First-principles data

GGA-PBEsol predicts that Co₃Ir (space group Cmmm, orthorhombic) (-3% biaxial strain in the (001) plane) has a net spin moment of 1.02 μB/atom.

PBE+D3(BJ) gives Ba2AuGaF8 (space group P4mm) an average volume per atom of 16.4 Å^3/atom.